Task: estimate the r2SCAN result for Zn2Ga2O5 in R3m.
Answer: volumetric mass density 5.91 g cm⁻³, E_compound − E_competing phases 89 meV/atom and E_coh 4.34 eV per atom

Task: estimate the r2SCAN+rVV10 result for tetragonal Zn2CaSi2 in No. 139.
Answer: volumetric mass density 4.26 g cm⁻³, E_coh 3.39 eV per atom and DOS at EF 0.151 per eV per atom

Q: What does r2SCAN+rVV10 give for tetragonal CdMgSi2As4 in No. 82?
A: The volumetric mass density is 4.37 g cm⁻³, the E_compound − E_competing phases is -1 meV/atom and the E_coh is 3.43 eV per atom.

Task: estimate the r2SCAN result for ThCr2Si2-type Co2LaSi2.
Answer: volumetric mass density 6.40 g cm⁻³, E_compound − E_competing phases -67 meV/atom, E_coh 5.20 eV per atom and DOS at EF 0.58 per eV per atom

In the lab, VYO4 (I41/amd) shows a density of 4.22 g/cm³ (298 K).
Task: estimate the r2SCAN result for wakefieldite (VYO4).
Answer: volumetric mass density 4.24 g cm⁻³ and E_coh 6.65 eV per atom

Q: What does PBEsol give for Sc3Ni2Si3 in Cmcm?
A: The volumetric mass density is 4.56 g cm⁻³, the E_compound − E_competing phases is -1 meV/atom and the DOS at EF is 0.39 per eV per atom.

Q: What does r2SCAN+rVV10 give for orthorhombic SnCu2Te2Se in No. 44?
A: The volumetric mass density is 6.07 g cm⁻³, the E_compound − E_competing phases is 27 meV/atom, the E_coh is 3.44 eV per atom and the DOS at EF is 0.15 per eV per atom.

Task: estimate the r2SCAN result for monoclinic In3Cu in No. 11.
Answer: volumetric mass density 7.86 g cm⁻³, E_compound − E_competing phases 75 meV/atom, E_coh 2.76 eV per atom and DOS at EF 0.39 per eV per atom

Q: What does r2SCAN+rVV10 give for cubic antiperovskite AlLa3N?
A: The volumetric mass density is 5.79 g cm⁻³, the E_compound − E_competing phases is -62 meV/atom, the E_coh is 5.15 eV per atom and the DOS at EF is 0.46 per eV per atom.

Q: What does r2SCAN give for orthorhombic CuNiEr in No. 74?
A: The volumetric mass density is 10.42 g cm⁻³, the E_compound − E_competing phases is 50 meV/atom and the DOS at EF is 0.53 per eV per atom.

Measurements on WGe2 (MoSi2 type, I4/mmm) find a density of 12.1 g/cm³ (X-ray density, Ge-rich limit of homogeneity range, X-ray powder diffraction).
Task: estimate the r2SCAN result for orthorhombic WGe2 in No. 62.
Answer: volumetric mass density 11.58 g cm⁻³, E_compound − E_competing phases 69 meV/atom, E_coh 5.17 eV per atom and DOS at EF 0.11 per eV per atom

Task: estimate the r2SCAN result for orthorhombic Pb3In3IrNi5 in No. 25.
Answer: volumetric mass density 10.98 g cm⁻³, E_compound − E_competing phases 58 meV/atom, E_coh 3.88 eV per atom and DOS at EF 0.53 per eV per atom

Q: What does r2SCAN+rVV10 give for orthorhombic Y2Te3 in No. 70 (spin-paired calculation)?
A: The volumetric mass density is 5.38 g cm⁻³ and the E_coh is 4.92 eV per atom.

Task: estimate the rev-vdW-DF2 result for rhombohedral Sn2O3 in No. 148.
Answer: volumetric mass density 5.46 g cm⁻³ and E_compound − E_competing phases 43 meV/atom

Q: What does r2SCAN+rVV10 give for La3AlBr3 in Pm-3m?
A: The volumetric mass density is 4.89 g cm⁻³, the E_compound − E_competing phases is 2 meV/atom, the E_coh is 4.48 eV per atom and the DOS at EF is 0.22 per eV per atom.

Q: What does r2SCAN+rVV10 give for Bi7TcSb24Se48 in P1?
A: The volumetric mass density is 6.06 g cm⁻³, the E_compound − E_competing phases is 52 meV/atom, the E_coh is 3.05 eV per atom and the DOS at EF is 0.00 per eV per atom.